Calculated properties

formula	symmetry	case	functional	remark	result	experiment
RhAu7	Fm-3m	Ag substituting for Au (next to 12 Au), 1 in 28	r2SCAN+D3(BJ)-ATM+SOC	-	density of states within about 0.4 eV of the Fermi energy 0.555 states/eV per atom	-
Sc10Ge4N3	No. 139	-	BEEF-vdW	-	density of states within about 0.4 eV of the Fermi energy 0.624 states/eV per atom	-
Cs2SiH6	No. 225	(110) surface plane, t_film = 11.8 Å	HSE	-	calculated energy band gap 3.3 eV	-
CsRbPtC2	P3m1	(11-20) surface, 11.0 Å film	r²SCAN	-	calculated energy band gap 1.1 eV	-
BaLaFeO4	No. 107	-	r²SCAN	-	density of states within about 0.4 eV of the Fermi energy 0.189 states/eV per atom; near-E_F spin polarization -66.86 %; highest spin moment of any atom 3.813 Bohr magnetons	-
ScGaAl2O6	No. 164	(10-10) surface plane, t_film = 8.2 Å	HSE	-	EA 3.2 eV	-
MgRhNiIn	No. 216	neutral antisite In on the Ni sublattice, 32-site supercell, all Δμ = 0 relative to the elemental phases	GGA-PBEsol	-	ΔE_f 1.2 eV	-
La3BiSe2	No. 164	(10-10) surface plane, t_film = 3.8 Å	LDA	doubtful: it includes the strain energy of another functional's geometry	specific surface energy 1.1 J m⁻²	-
NbWS3Se	No. 156	neutral missing S atom (site 1 of 6), 48-site supercell, all Δμ = 0 relative to the elemental phases	PET-OMat-S (machine-learned potential)	doubtful: it includes the strain energy of another functional's geometry	ΔE_f 3.4 eV	-
ordered Ta0.5Nb1.5O5	No. 1	neutral missing O atom (site 10 of 10), 28-site supercell, all Δμ = 0 relative to the elemental phases	r²SCAN	-	ΔE_f 5.7 eV	-
Ba2Pt6GaAs	No. 166	(11-20) surface plane, t_film = 10.0 Å	GGA-PBEsol	-	specific surface energy 1.0 J m⁻²	-
AgCdAlTe3	No. 8	Co incorporated on the Al sublattice, 1 of 6 replaced	GGA-PBEsol	doubtful: the moment doesn't fit the electron count, so bands are partly filled on this k-mesh	net magnetic moment of the simulation cell (spin only) 2.661 Bohr magnetons; highest spin moment of any atom 1.915 Bohr magnetons	-
HfZr2Ag	P4/mmm	(110) surface, 11.1 Å film	r²SCAN	-	mean nearest-neighbour (NN) spacing 2.987 Å; film thickness t from the outermost nuclear positions 8.948 Å; smallest interatomic separation 2.930 Å	-
LaAuS2	No. 12	(010) surface plane, t_film = 9.2 Å	r2SCAN+D3(BJ)	-	EA 3.5 eV	-
Hf6Sb2As	P-62m	(10-10) surface, 12.9 Å film	vdW-DF	-	vacuum work function 3.6 eV	-
ordered Mg0.5Cd0.5Te	No. 12	(010) surface plane, t_film = 6.3 Å	GGA-PBEsol	doubtful	density of states within about 0.2 eV of the Fermi energy 0.285 states/eV per atom	-
ScOBr	-	neutral missing Br atom in a sheet, cell size N_atoms = 24	TASK	doubtful	ionization potential 4.3 eV	-
NaAuC2	No. 123	(110) surface plane, t_film = 13.1 Å	HSEsol	-	calculated lowest direct band-gap energy E_dir 2.263 eV	-
In4Ga3Sb7	No. 8	neutral missing Ga atom (site 1 of 3), 42-site supercell, all Δμ = 0 relative to the elemental phases	r²SCAN	doubtful	ΔE_f 2.5 eV	-
TiTaRu2	No. 65	-	r²SCAN	-	density of states within about 0.4 eV of the Fermi energy 0.955 states/eV per atom	-
NbAlC	P4/nmm	-	PET-OMAD-S (machine-learned potential)	-	frequency of the lowest Γ-point optical mode (negative values denote imaginary frequencies) 167.1 cm^-1	-
La2Au2CuPt3	No. 8	-	PET-MAD-S 1.6 (machine-learned potential)	-	average volume per atom 20 Å3/atom	-
Ag3TeS3	No. 11	-	LDA	-	density of states within about 0.4 eV of the Fermi energy 0.239 states/eV per atom	-
Si4C	No. 141	Ge incorporated on the Si sublattice (next to 2 C), 1 of 40 replaced	GFN1-xTB (tight binding)	-	density of states within about 0.4 eV of the Fermi energy 0.128 states/eV per atom	-
YSi3	No. 139	Sn incorporated on the Si sublattice (site 2 of 2), 1 of 24 replaced	HSE	doubtful: it includes the strain energy of another functional's geometry	substitution energy 0.7 eV	-
HgGeSe	No. 31	(110) surface plane, t_film = 9.9 Å	HSE	-	calculated energy band gap 0.7 eV	-
CsRbLi2Cd2Te4	No. 21	-	PBEsol+D3	-	bulk modulus B_0 23 GPa	-
Hf4AuZn3	Pmm2	Sc substituting for Hf (next to 2 Au, 6 Hf and 5 Zn), 1 in 16	MACE-MPA-0 (machine-learned potential)	-	substitution energy -0.3 eV	-
shandite-type Co3Sn2Se2	-	neutral missing Co atom, 28-site supercell, all Δμ = 0 relative to the elemental phases	MACE-MPA-0 (machine-learned potential)	-	ΔE_f -0.1 eV	-
NiGe	No. 129	Fe incorporated on the Ni sublattice, 1 of 16 replaced	r²SCAN	-	lattice parameter a 3.282 Å; unit-cell parameter c 4.789 Å; mean dopant-site bond length (CN = 10) 2.564 Å; change in cell volume per atom -0.417 %	-
NbTe5	No. 63	two-dimensional crystal, 1-layer-thick film	rVV10	-	ΔH_f -0.1 eV atom⁻¹	-
kesterite Cu2ZnSnSe4	I-4	Cr substituting for Cu (site 1 of 2), 1 in 8	N12-SX	-	calculated largest energy gap near the Fermi level 0.388 eV; calculated highest occupied to lowest unoccupied eigenvalue gap 0.042 eV; net magnetic moment of the simulation cell (spin only) 4.998 Bohr magnetons; highest spin moment of any atom 3.901 Bohr magnetons	undoped Cu2ZnSnSe4 (kesterite, I-4): band gap = 1.05 eV (direct, at zone centre, diffuse reflectance and transmission)